Compound	Symmetry	Theory	R2SCAN gap without the coupling [eV]
monoclinic Ba3 Br2 O6 Se2	C2/c	DFT (r2SCAN)	4.65
orthorhombic Cs1 H5 N2	Pnma	DFT (r2SCAN)	3.14
C6H12N4OS	P-1	DFT (r2SCAN)	2.82
CdF2·H2O	Cmc21	DFT (r2SCAN)	4.05
Cs2TlSbCl6	Fm-3m	DFT (r2SCAN)	1.55
rhombohedral C22H28Cl6O9	R3m	DFT (r2SCAN)	4.37
trigonal Cu2 In1 O4 Sc1	P-3m1	DFT (r2SCAN)	1.05
trigonal Ca3 S2 Se1	P-3m1	DFT (r2SCAN)	2.56
tetragonal Cu1 Mg1 P1	P4/nmm	DFT (r2SCAN)	0.43
triclinic C16H18Cl2N2Pd	P-1	DFT (r2SCAN)	2.36
trigonal Cl6 Ir1 K1 Rb2	P-3m1	DFT (r2SCAN)	2.43
triclinic C15H13BrO4	P-1	DFT (r2SCAN)	4.02
orthorhombic Mg1 N2 O6	Pca21	DFT (r2SCAN)	4.21
monoclinic Br2 F1 Tl1	C2/m	DFT (r2SCAN)	1.89
Tl3Cu3V2S8	C2	DFT (r2SCAN)	1.22
RbNa3Zn2Sn2	Pm	DFT (r2SCAN)	0.09
orthorhombic Be1 O3 Si1	Ibam	DFT (r2SCAN)	6.36
rhombohedral F6 Na4 Sr1	R-3c	DFT (r2SCAN)	5.53
monoclinic Be2 In1 O6 P1	C2/c	DFT (r2SCAN)	4.07
orthorhombic Br4 Cs1 Ga1 K2	Cmcm	DFT (r2SCAN)	3.23
rhombohedral Na6 O6 W1	R-3	DFT (r2SCAN)	3.42
cubic Cl6 K2 Li1 Lu1	Fm-3m	DFT (r2SCAN)	5.84
FrNaBr2	P4/nmm	DFT (r2SCAN)	4.63
monoclinic Se4 Ti1 Tl4	P21/c	DFT (r2SCAN)	2.21